Computed values

At the r²SCAN level, the recoil ejection of SiH2 from the surface of Si(100)-(2×1), with one H on each dimer atom, then modified (added HCl: 0.8 per nm²) (kick along the outward normal to the group SiH2 as a whole, which has 2 Si-Si bonds to the surface and whose Si lies 1.78 Å below the highest atom, 1.18 nm² cell at 0 K) (remark: Bader's method divides the host's own bonds unreliably) shows an atoms-in-molecules (AIM) charge on the kicked Si before the impulse of 1.26 e and an average Bader charge on the bonded Si neighbours prior to recoil of 0.01 e.
According to r²SCAN, the recoil ejection of SiH from the surface of dimerized Si0.5Ge0.5(100) (2×1) with one H adsorbed on every dimer atom (kick 25° from the outward normal at a random open azimuth to the group SiH as a whole, which has 3 Si-Ge bonds to the surface and whose Si lies 1.47 Å below the highest atom, 1.22 nm² cell at 0 K) (remark: Bader's method divides the host's own bonds unreliably) has an atoms-in-molecules (AIM) charge on the kicked Si before the impulse of 0.91 e and an average Bader charge on the bonded Ge neighbours prior to recoil of -0.13 e.